[RPBE//r²SCAN+rVV10] β-Si3N4(0001) with 6.0 Cl and 6.0 NH per nm², etch step (*N)2(*NH)SiCl + HCl(g) → (*N)2SiCl2···*NH2 (HCl adding across the Si-N back bond (to *NH)), 1.50 nm² cell (remark: not checked against measurements): adsorption energy E_ads before reaction (negative = exothermic) = 0.04 eV, energy change on forming the product from the separated reactants = 2.46 eV
[HSE06-D3(BJ)//r²SCAN+rVV10] amorphous SiO2 surface bearing 4.1 OH per square nanometer, etch step (*O)Si(OH)3 + H2O(g) → *OH + Si(OH)4(g) (H2O breaking the last Si-O back bond; once the site has reacted with 2 H2O), initial d(Si-O) = 1.62, 1.63, 1.63, 1.63 Å at the reacting Si, 1.63 Å bond broken, cell area 1.45 nm² (remark: not checked against measurements; one patch of a glass that a learned potential made; one site of one small amorphous model; the surface is metastable, as it has a lower form): adsorption energy E_ads before reaction (negative = exothermic) = -0.65 eV, E_rxn (non-interacting products minus non-interacting reactants) = 0.80 eV, final-state energy relative to the separated reactants (products still adsorbed) = -0.01 eV, desorption energy of the gas-phase product = 0.80 eV
[rev-vdW-DF2//r²SCAN+rVV10] H-passivated Ge(100)-(2×1), each dimer atom bonded to one H, reaction Ge-H* + BCl3 → Ge-BCl2* + HCl (ligand exchange on a hydrogen-ended surface), 1.28 nm² supercell (remark: not checked against measurements): E_ads before reaction (negative = bound) = -0.29 eV, reaction energy with both reactants and products at infinite separation = 0.47 eV, reaction energy excluding product desorption (separated reactants to adsorbed products) = 0.30 eV, desorption energy of the gaseous product = 0.17 eV
[r²SCAN+rVV10] hydroxylated (0001) slab of hexagonal La2O3 bearing 10.0 OH per square nanometer of surface, reaction O-H* + AlMe2Cl → O-AlMeCl* + CH4 (first ligand exchange), 1.20 nm² supercell (remark: not checked against measurements): E_ads before reaction (negative = bound) = -2.82 eV, reaction energy with both reactants and products at infinite separation = -3.73 eV, reaction energy excluding product desorption (separated reactants to adsorbed products) = -3.94 eV, desorption energy of the gaseous product = 0.20 eV
[HSE06-D3(BJ)//r²SCAN+rVV10] Al0.5Ga0.5As(110) surface without adsorbates, reaction PH3(g) → PH2* + H* (dissociative adsorption; PH2 goes to the Ga atom and H to the As atom) at two bonded surface atoms (bare Ga and bare As), 1.36 nm² supercell (remark: not checked against measurements; one random arrangement of the alloy): E_ads before reaction (negative = bound) = -0.96 eV, E(product) − E(separated reactants) = -0.68 eV
[HSE06-D3(BJ)//r²SCAN+rVV10 with a ωB97M-V cluster correction] otherwise H-terminated Si(110), reaction BH3(g) → BH2* + H* (dissociative adsorption) at two bonded surface atoms (bare Ge and bare Ge), 1.25 nm² supercell (remark: not checked against measurements): E_ads before reaction (negative = bound) = -1.13 eV, E(product) − E(separated reactants) = -1.49 eV
[ωB97M-V//r²SCAN+rVV10 with a CCSD(T) cluster correction] H-passivated Si(100)-(2×1), each dimer atom bonded to one H, reaction Si-H* + SiMe3Cl → Si-SiMe3* + HCl (ligand exchange on a hydrogen-ended surface), 1.18 nm² supercell (remark: not checked against measurements): E_ads before reaction (negative = bound) = -0.38 eV, reaction energy with both reactants and products at infinite separation = 0.73 eV, reaction energy excluding product desorption (separated reactants to adsorbed products) = 0.70 eV, desorption energy of the gaseous product = 0.03 eV
[ωB97M-V//r²SCAN+rVV10] α-AlF3(01-12) with one added AlF3 unit, ligand transfer F* + BBr3 → Br* + BFBr2, which hands Br to the added Al atom (originally bonded to 5 F), 1.92 nm² cell (remark: not checked against measurements): E_ads before reaction (negative = bound) = -0.73 eV, energy of the separated products relative to the separated reactants = -0.39 eV, E(adsorbed products) − E(separated reactants) = -1.11 eV, product desorption energy = 0.72 eV